DFT results

According to rVV10, VOI (P2/c) has a K0 of 45 GPa.
At the TM level, Ba2Pt4In3Ga (P-4m2) (remark: doubtful) shows a density of electronic states g(E) within roughly 0.2 eV on either side of the Fermi level of 0.625 states/eV per atom.
At the PBEsol level, Au3AgPd4V4 (C2) (-1% biaxial strain in the (001) plane) shows a density of electronic states g(E) within roughly 0.4 eV on either side of the Fermi level of 0.786 states/eV per atom, a highest spin moment of any atom of 0.459 Bohr magnetons, an E_strained − E_unstrained of 2.363 meV per atom and an avg. in-plane stress (+ = tension) of -2.549 GPa.
According to LDA, Na4SeO5 (I4) (remark: doubtful: it includes the strain energy of another functional's geometry) has a ΔHf of -1.6 eV/atom.
At the PBEsol level, Nb3SiC (Cmcm) shows a density of electronic states g(E) within roughly 0.2 eV on either side of the Fermi level of 0.460 states/eV per atom.
According to PBEsol, Ga2AgLaMg (I-4m2) has a density of electronic states g(E) within roughly 0.2 eV on either side of the Fermi level of 0.496 states/eV per atom.
According to OFR2, Ag2Fe (Pnma) has a density of electronic states g(E) within roughly 0.4 eV on either side of the Fermi level of 0.552 states/eV per atom, a spin polarization near the Fermi level of -50.97 % and a highest spin moment of any atom of 2.759 Bohr magnetons.
According to r2SCAN, La2Ni4InSi3 (P-4m2) has a ΔHf of -0.7 eV/atom.
At the SCAN level, Al4InP2As3 (Imm2) shows an average electron effective mass of 0.34 m0.
According to PBEsol, BiTl2FeO6 (R3) (remark: not the ground state) has a K0 of 123 GPa.
At the r2SCAN level, Al2MoTi3 (P-3m1) (+0.75% uniaxial strain along [0001]) (remark: doubtful: the average over energy may be far from the value at the Fermi level itself, and can even change the other way) shows a density of electronic states g(E) within roughly 0.2 eV on either side of the Fermi level of 0.402 states/eV per atom.
According to LDA, Pb4MnSe4Te (I-4) has a volume per atom of 28 Å3/atom.